Calculated properties

| Formula | Symmetry | Method | Bulk modulus [GPa] |
|---|---|---|---|
| CaZn3Ge | I4mm | PBEsol | 70 |
| Pt$_2$La$_4$Si$_5$Ge | Fmm2 | PET-OMat-S (machine-learned potential) | 88 |
| WTa$_2$CN$_2$ | Pm | PBEsol | 331 |
| Nb$_3$Ta$_5$ | P4/mmm | PBEsol | 198 |
| Al$_2$Nb$_2$Zr | P4/mbm | MACE-MPA-0 (machine-learned potential) | 165 |
| ZnCoRuTa | F-43m | PBEsol | 241 |
| RuNb$_5$ | Cmmm | PET-OMat-S (machine-learned potential) | 194 |
| Zn$_2$AuBa | R-3m | PET-OMAD-S (machine-learned potential) | 50 |
| RbCsHCl | R3m | LC-ωPBE | 11 |
| Ca$_2$MgS$_3$ | Immm | PBEsol | 66 |
| Gd$_4$O$_4$SeS | C2/m | PBEsol | 118 |
| CuAlGaS3Br | Cm | PBEsol | 46 |
| Pt$_2$YBa | Amm2 | PBEsol | 47 |
| Pt$_8$NbTa | P4/m | HSE06 | 275 |
| Te$_5$Se$_3$O$_{18}$ | R3 | rVV10 | 49 |
| AuNiPd$_4$ | P4/mmm | r2SCAN | 180 |
| Ta2TiIr | Fm-3m | PET-MAD-S 1.6 (machine-learned potential) | 195 |
| AgMgCsS$_2$ | Cmme | AM05 | 22 |
| Zn$_2$SbBr | I-42d | PBEsol | 35 |
| GaInCuAuTe$_2$Se$_2$ | P1 | r2SCAN | 48 |
| CGe$_2$Pb$_2$Si$_3$ | C2 | PET-MAD-S 1.6 (machine-learned potential) | 75 |
| ScAuO$_2$ | R-3m | MACE-MPA-0 (machine-learned potential) | 126 |
| LaAlGa2O6 | R-3 | SevenNet-0 (machine-learned potential) | 140 |
| WTi$_2$B$_2$ | P4/mbm | PET-MAD-S 1.6 (machine-learned potential) | 207 |